Calculated properties

Calculations on Os3Pt (space group I4/mmm) with DFT-r2SCAN yield a bulk modulus B<sub>0</sub> of 388 GPa. With r²SCAN+rVV10, we obtain for ScSb<sub>3</sub>Te<sub>6</sub> (space group R-3m, no. 166) a bulk modulus B<sub>0</sub> of 30 GPa. With DFT-r2SCAN, we obtain for MgRh<sub>7</sub> (space group Fm-3m, no. 225) a bulk modulus B<sub>0</sub> of 242 GPa. Calculations on Sr<sub>5</sub>Cu<sub>2</sub>O<sub>8</sub> (space group I4/mmm, no. 139) with r²SCAN+rVV10 yield a bulk modulus B<sub>0</sub> of 111 GPa. Calculations on Y3Ni6Ge5 (space group Immm) with DFT-r2SCAN yield a bulk modulus B<sub>0</sub> of 128 GPa. With DFT-r2SCAN, we obtain for PrAsTe (space group Pnma, no. 62) a bulk modulus B<sub>0</sub> of 64 GPa. Calculations on Sr3Rh4Ga4 (space group I-43m) with DFT-r2SCAN yield a bulk modulus B<sub>0</sub> of 92 GPa. Calculations on LiCo<sub>5</sub>Al<sub>6</sub> (space group Cmmm, no. 65) with DFT-r2SCAN yield a bulk modulus B<sub>0</sub> of 152 GPa. With r²SCAN+U, we obtain for TaMoO<sub>5</sub> (space group C2/c, no. 15) a bulk modulus B<sub>0</sub> of 206 GPa. Calculations on BaSc<sub>2</sub>F<sub>8</sub> (space group C2/m, no. 12) with DFT-r2SCAN yield a bulk modulus B<sub>0</sub> of 110 GPa. Calculations on V<sub>6</sub>IrSi (space group Pm-3, no. 200) with DFT-r2SCAN yield a bulk modulus B<sub>0</sub> of 230 GPa. Calculations on Cr<sub>5</sub>N<sub>6</sub> (space group P6<sub>3</sub>/mcm, no. 193) with r²SCAN+U yield a bulk modulus B<sub>0</sub> of 226 GPa. Calculations on ScTa<sub>3</sub>O<sub>9</sub> (space group C2/c, no. 15) with r²SCAN+rVV10 yield a bulk modulus B<sub>0</sub> of 28 GPa. Calculations on SrInSnH (space group P3m1, no. 156) with r²SCAN+rVV10 yield a bulk modulus B<sub>0</sub> of 41 GPa. Calculations on Na<sub>4</sub>IrO<sub>4</sub> (space group I4/m, no. 87) with DFT-r2SCAN yield a bulk modulus B<sub>0</sub> of 53 GPa. With r²SCAN+rVV10, we obtain for PbCN<sub>2</sub> (space group R-3m, no. 166) a bulk modulus B<sub>0</sub> of 66 GPa. Calculations on SbTe5 (space group P2/m) with r²SCAN+rVV10 yield a bulk modulus B<sub>0</sub> of 44 GPa. With DFT-r2SCAN, we obtain for Ba<sub>4</sub>Ru<sub>6</sub>O<sub>19</sub> (space group I23, no. 197) a bulk modulus B<sub>0</sub> of 113 GPa. With DFT-r2SCAN, we obtain for Co<sub>8</sub>Rh<sub>15</sub>ZrS<sub>32</sub> (space group Cm, no. 8) a bulk modulus B<sub>0</sub> of 106 GPa. With DFT-r2SCAN, we obtain for Ta2Ni3Si (space group P63/mmc) a bulk modulus B<sub>0</sub> of 240 GPa. With DFT-r2SCAN, we obtain for Li<sub>4</sub>LaPd<sub>2</sub> (space group P4<sub>2</sub>/mnm, no. 136) a bulk modulus B<sub>0</sub> of 41 GPa. With DFT-r2SCAN, we obtain for SrCaMgTeO<sub>6</sub> (space group Pc, no. 7) a bulk modulus B<sub>0</sub> of 135 GPa. Calculations on Fe<sub>3</sub>Zn<sub>5</sub> (space group Cmmm, no. 65) with DFT-r2SCAN yield a bulk modulus B<sub>0</sub> of 126 GPa. Calculations on Cu<sub>2</sub>BeSnS<sub>4</sub> (space group I-42m, no. 121) with r²SCAN+rVV10 yield a bulk modulus B<sub>0</sub> of 86 GPa.